compound  space group  functional  result  experimental value
NbW5IrPt intermetallic  Pmm2, orthorhombic  r²SCAN  volumetric mass density 18.26 g/cm^3; ⟨dNN⟩ 2.572 Å; cell parameter a 5.035 Å; b-axis length 5.036 Å; cell length c 5.019 Å; ⟨d⟩ from the W site to its 14 NNs 2.922 Å  -
Pt4GeSi  Pmc21, orthorhombic  PBEsol  volumetric mass density 16.32 g/cm^3; ⟨dNN⟩ 2.408 Å; cell parameter a 3.553 Å; b-axis length 7.739 Å; cell length c 6.518 Å; ⟨d⟩ from the Pt site to its 13 NNs 2.884 Å  -
Na  Im-3m  PBEsol  volumetric mass density 1.053 g/cm^3; ⟨dNN⟩ 3.612 Å; cell parameter a 4.170 Å; ⟨d⟩ from the Na site to its 8 NNs 3.612 Å  density = 0.97 g/cm³ (bcc), a = 4.291 Å (bcc)
rubidium lithium bismuth oxide RbLiBi2O6  R3, rhombohedral  PBEsol  volumetric mass density 7.079 g/cm^3; ⟨dNN⟩ 2.161 Å; cell parameter a 5.803 Å; cell length c 14.63 Å; ⟨d⟩ from the Rb site to its 3 NNs 2.651 Å  -
K2Mg3Ga3 intermetallic  R3m, rhombohedral  PBEsol  volumetric mass density 3.263 g/cm^3; ⟨dNN⟩ 3.065 Å; cell parameter a 5.064 Å; cell length c 24.77 Å; ⟨d⟩ from the Mg site to its 14 NNs 3.306 Å  -
In2Ga2AsBi3  R3m  PBE  volumetric mass density 6.505 g/cm^3; ⟨dNN⟩ 2.759 Å; cell parameter a 4.587 Å; cell length c 45.01 Å; ⟨d⟩ from the Bi site to its 4 NNs 2.837 Å  -
strontium aluminum hafnium oxide SrAl2HfO6  P4/mmm, tetragonal  r²SCAN  volumetric mass density 6.938 g/cm^3; ⟨dNN⟩ 1.974 Å; cell parameter a 3.679 Å; cell length c 7.359 Å; ⟨d⟩ from the Sr site to its 12 NNs 2.719 Å  -
Be  P63/mmc  r²SCAN  volumetric mass density 1.889 g/cm^3; ⟨dNN⟩ 2.210 Å; cell parameter a 2.267 Å; cell length c 3.561 Å; minimum distance from Be to any other atom 2.210 Å  density = 1.84 g/cm³ (fibre), a = 2.286, c = 3.584 Å (hcp, 298 K, average of several determinations, x-ray diffraction)